amorphous In-Ga-Zn oxide (In:Ga:Zn = 2:1:2), metal with a share of the trapped electrons at interstitial H (charge -1; with two electrons trapped on metals); HSE06 on r²SCAN geometries (remark: such values missed their lab check, which had only other elements; a learned potential made the glass; most sites may ionize in a larger cell; some sites aren't minima in HSE06; most sites include a lasting rearrangement of the glass; most sites are probably less stable than at charge +1); ¹¹⁵In C_Q magnitude (mean of 34 In sites): 289 MHz; unsigned quadrupolar coupling C_Q of the ¹¹⁵In nucleus, lowest value among 34 sites where the species is In: 111 MHz; maximum magnitude of the ¹¹⁵In quadrupolar coupling constant C_Q over 34 In sites: 452 MHz; standard deviation (1σ) of the magnitude of the ¹¹⁵In quadrupolar coupling constant C_Q over 34 In sites: 85 MHz; mean abs(C_Q) of ¹¹⁵In bonded to 3 O (8 sites): 360 MHz; mean abs(C_Q) of ¹¹⁵In bonded to 4 O (16 sites): 265 MHz
amorphous multicomponent oxide with In, Ga and Zn cations in a mole ratio of 1:2:1, nearest metal to an H on metal at an O vacancy holding one H (charge -1; with two electrons trapped on metals); r2SCAN meta-GGA (remark: such values missed their lab check, which had only other elements; a learned potential made the glass; some sites may ionize in a larger cell; most sites are probably less stable than at charge +1); ¹¹⁵In C_Q magnitude (mean of 4 In sites): 317 MHz; unsigned quadrupolar coupling C_Q of the ¹¹⁵In nucleus, lowest value among 4 sites where the species is In: 186 MHz; maximum magnitude of the ¹¹⁵In quadrupolar coupling constant C_Q over 4 In sites: 413 MHz; standard deviation (1σ) of the magnitude of the ¹¹⁵In quadrupolar coupling constant C_Q over 4 In sites: 95 MHz
amorphous multicomponent oxide with In, Ga and Zn cations in a mole ratio of 2:3:1, metal with a share of the trapped electrons at an O vacancy (charge 0); r2SCAN meta-GGA (remark: such values missed their lab check, which had only other elements; a learned potential made the glass; some sites may ionize in a larger cell; some sites include a lasting rearrangement of the glass); ¹¹⁵In C_Q magnitude (mean of 26 In sites): 247 MHz; unsigned quadrupolar coupling C_Q of the ¹¹⁵In nucleus, lowest value among 26 sites where the species is In: 92 MHz; maximum magnitude of the ¹¹⁵In quadrupolar coupling constant C_Q over 26 In sites: 422 MHz; standard deviation (1σ) of the magnitude of the ¹¹⁵In quadrupolar coupling constant C_Q over 26 In sites: 82 MHz; mean abs(C_Q) of ¹¹⁵In bonded to 3 O (8 sites): 296 MHz; mean abs(C_Q) of ¹¹⁵In bonded to 4 O (13 sites): 232 MHz
amorphous multicomponent oxide with In, Ga and Zn cations in a mole ratio of 2:1:1, metal with a share of the trapped electrons at an O vacancy (charge 0); r2SCAN meta-GGA (remark: such values missed their lab check, which had only other elements; a learned potential made the glass; some sites may ionize in a larger cell; some sites include a lasting rearrangement of the glass); ¹¹⁵In C_Q magnitude (mean of 35 In sites): 237 MHz; unsigned quadrupolar coupling C_Q of the ¹¹⁵In nucleus, lowest value among 35 sites where the species is In: 129 MHz; maximum magnitude of the ¹¹⁵In quadrupolar coupling constant C_Q over 35 In sites: 405 MHz; standard deviation (1σ) of the magnitude of the ¹¹⁵In quadrupolar coupling constant C_Q over 35 In sites: 76 MHz; mean abs(C_Q) of ¹¹⁵In bonded to 4 O (20 sites): 237 MHz
amorphous In-Ga oxide (In:Ga = 1:2), metal with a share of the trapped electrons at an O vacancy holding one H (charge -1; with two electrons trapped on metals); LAK on r²SCAN geometries (remark: such values missed their lab check, which had only other elements; a learned potential made the glass; some sites may ionize in a larger cell; some sites aren't minima in HSE06; some sites include a lasting rearrangement of the glass; most sites are probably less stable than at charge +1); mean abs(C_Q) of ¹¹⁵In bonded to 5 O (6 sites): 256 MHz
amorphous In-Ga-Zn oxide (In:Ga:Zn = 4:1:1), metal with a share of the trapped electrons at an O vacancy (charge 0); HSE06 on r²SCAN geometries (remark: such values missed their lab check, which had only other elements; a learned potential made the glass; some sites may ionize in a larger cell; some sites aren't minima in HSE06; some sites include a lasting rearrangement of the glass); ¹¹⁵In C_Q magnitude (mean of 36 In sites): 252 MHz; unsigned quadrupolar coupling C_Q of the ¹¹⁵In nucleus, lowest value among 36 sites where the species is In: 89 MHz; maximum magnitude of the ¹¹⁵In quadrupolar coupling constant C_Q over 36 In sites: 479 MHz; standard deviation (1σ) of the magnitude of the ¹¹⁵In quadrupolar coupling constant C_Q over 36 In sites: 86 MHz; mean abs(C_Q) of ¹¹⁵In bonded to 3 O (5 sites): 335 MHz; mean abs(C_Q) of ¹¹⁵In bonded to 4 O (24 sites): 250 MHz
amorphous multicomponent oxide with In, Ga and Zn cations in a mole ratio of 1:3:6, metal with a share of the trapped electrons at an O vacancy (charge 0); HSE06 on r²SCAN geometries (remark: such values missed their lab check, which had only other elements; a learned potential made the glass; some sites may ionize in a larger cell); ¹¹⁵In C_Q magnitude (mean of 5 In sites): 287 MHz; unsigned quadrupolar coupling C_Q of the ¹¹⁵In nucleus, lowest value among 5 sites where the species is In: 194 MHz; maximum magnitude of the ¹¹⁵In quadrupolar coupling constant C_Q over 5 In sites: 361 MHz; standard deviation (1σ) of the magnitude of the ¹¹⁵In quadrupolar coupling constant C_Q over 5 In sites: 67 MHz
amorphous multicomponent oxide with In, Ga and Zn cations in a mole ratio of 4:2:3, metal with a share of the trapped electrons at an O vacancy holding one H (charge -1; with two electrons trapped on metals); HSE06 on r²SCAN geometries (remark: such values missed their lab check, which had only other elements; a learned potential made the glass; most sites may ionize in a larger cell; some sites include a lasting rearrangement of the glass; most sites are probably less stable than at charge +1); ¹¹⁵In C_Q magnitude (mean of 27 In sites): 264 MHz; unsigned quadrupolar coupling C_Q of the ¹¹⁵In nucleus, lowest value among 27 sites where the species is In: 131 MHz; maximum magnitude of the ¹¹⁵In quadrupolar coupling constant C_Q over 27 In sites: 478 MHz; standard deviation (1σ) of the magnitude of the ¹¹⁵In quadrupolar coupling constant C_Q over 27 In sites: 77 MHz; mean abs(C_Q) of ¹¹⁵In bonded to 3 O (9 sites): 290 MHz
amorphous In-Ga oxide (In:Ga = 1:1), metal with a share of the trapped electrons at interstitial H (charge -1; with two electrons trapped on metals); HSE06 on r²SCAN geometries (remark: such values missed their lab check, which had only other elements; a learned potential made the glass; some sites may ionize in a larger cell; some sites aren't minima in HSE06; most sites include a lasting rearrangement of the glass; most sites are probably less stable than at charge +1); mean abs(C_Q) of ¹¹⁵In bonded to 5 O (11 sites): 285 MHz
InGaZnO<sub>4</sub> (amorphous), metal atom (of those within 4 Å) whose 1s level changes most at interstitial H (charge +1); HSE06 on r²SCAN geometries (remark: such values missed their lab check, which had only other elements; a learned potential made the glass; some sites include a lasting rearrangement of the glass); ¹¹⁵In C_Q magnitude (mean of 13 In sites): 239 MHz; unsigned quadrupolar coupling C_Q of the ¹¹⁵In nucleus, lowest value among 13 sites where the species is In: 55 MHz; maximum magnitude of the ¹¹⁵In quadrupolar coupling constant C_Q over 13 In sites: 358 MHz; standard deviation (1σ) of the magnitude of the ¹¹⁵In quadrupolar coupling constant C_Q over 13 In sites: 77 MHz; mean abs(C_Q) of ¹¹⁵In bonded to 6 O (6 sites): 211 MHz
amorphous In-Ga-Zn oxide (In:Ga:Zn = 3:1:2), metal with a share of the trapped electrons at an O vacancy (charge 0); HSE06 on r²SCAN geometries (remark: such values missed their lab check, which had only other elements; a learned potential made the glass; some sites may ionize in a larger cell; some sites include a lasting rearrangement of the glass); mean abs(C_Q) of ¹¹⁵In bonded to 5 O (11 sites): 198 MHz
amorphous multicomponent oxide with In, Ga and Zn cations in a mole ratio of 3:1:1, nearest metal to an H on metal at an O vacancy holding two H (charge +2); r2SCAN meta-GGA (remark: such values missed their lab check, which had only other elements; a learned potential made the glass); ¹¹⁵In C_Q magnitude (mean of 4 In sites): 181 MHz; unsigned quadrupolar coupling C_Q of the ¹¹⁵In nucleus, lowest value among 4 sites where the species is In: 82 MHz; maximum magnitude of the ¹¹⁵In quadrupolar coupling constant C_Q over 4 In sites: 316 MHz; standard deviation (1σ) of the magnitude of the ¹¹⁵In quadrupolar coupling constant C_Q over 4 In sites: 100 MHz